When a Ga atom (bonded to 3 C, and to O of the surface) of intact adsorbed GaMe3 on amorphous InGaZnO4 with 6.9 OH per nm² (coverage 0.86 per nm²) is calculated with HSE06 ΔSCF on r²SCAN+rVV10 geometries (remark: its lab check passed, but had no case like this; one small patch, and a learned potential made the glass; the surface is metastable, as it has a lower form; at best metastable, as a reacted form is lower), the core-level Ga 2p3/2 binding-energy shift (relative to the substrate's own line) is -0.74 eV.
When the gas-phase reaction Ta(NMe2)3 → Ta(NMe2)2 + NMe2 is calculated with PBE0-D3(BJ) (remark: not checked against measurements), the bond dissociation enthalpy at 298 K is 349.7 kJ/mol and the reaction entropy at 298 K and 1 bar is 187 J/(mol K).
We ran PBEsol on r²SCAN+rVV10 geometries on a polar o-phase (Pca21) Hf0.5Zr0.5O2 (001) film with 12 layers of metal ions and vacuum on both sides (c as the polar axis, Hf layers alternating with Zr layers, 26 Å² surface cell with 2 H2O added to each side and 1 H⁺ removed from the positive side and placed on the negative side) (remark: not checked against measurements; rough, as the bare film leaves this phase) and found that its energy change from the bare film (per cell, taking up H2O, negative if favorable) is -6.433 eV.
We ran rev-vdW-DF2 on CH4 adsorbed on the Ni/Si termination of NiSi(111) (remark: this method missed its lab check on binding energies) and found that its harmonic free energy of adsorption at 10 Pa (200 °C) is 0.64 eV, its harmonic free energy of adsorption at 10 Pa (300 °C) is 0.79 eV and its harmonic free energy of adsorption at 10 Pa (400 °C) is 0.94 eV.
We ran PBEsol ΔSCF on r²SCAN+rVV10 geometries on a surface Ru atom (bonded to 6 Al and 4 Ru, and to Cl of the adsorbate; level with the adsorbate-free surface's top heavy atom; one of 2 alike) beside reacted SOCl2 (split into OS (on Al and Ru) and 2 × Cl (on Al and Ru)) on pristine RuAl (110) facet (surface coverage 1.00 nm⁻²) (remark: its lab check passed, but had no case like this; other products may be lower) and found that its core-level Ru 3d5/2 binding-energy shift (relative to the substrate's own line) is -0.02 eV.
When gallium-doped Al0.75Sc0.25N, hexagonal BN-like polymorph with planarity enforced, 8.33% cation-site doping (in-plane cell vectors of the wurtzite phase's (0001) plane scaled by 0% biaxial strain, one special quasi-random Al32Sc12Ga4N48 cell) is calculated with r2SCAN (remark: not checked against measurements), the lattice constant a is 3.227 Å and the lattice constant c is 4.530 Å.
When wurtzite Al0.67Sc0.33N co-doped with Mg (8.33% of cation sites) and Ti (8.33% of cation sites) (stress-free, single Al24Sc16Ti4Mg4N48 special quasirandom structure, collective polarization reversal through the hexagonal-BN-like intermediate) is calculated with r2SCAN (remark: the same calculation in r2SCAN+rVV10 missed its lab check; real films switch at far lower fields), the intrinsic coercive field from the path's steepest slope (forward) is 6.0 MV/cm and the intrinsic coercive field from the path's steepest slope (backward) is 5.3 MV/cm.
When the removal of one surface atom as HfF4(g) on initially bare monoclinic HfO2(-111), after adsorbing 6.9 HF per nm² (1.31 nm² cell) is calculated with rev-vdW-DF2//r²SCAN+rVV10 (remark: not checked against measurements; a rebuilt layer, which a real surface needn't reach; an upper bound), the removal energy (at the easiest site found, with any ligands taken from the surface) is 5.82 eV.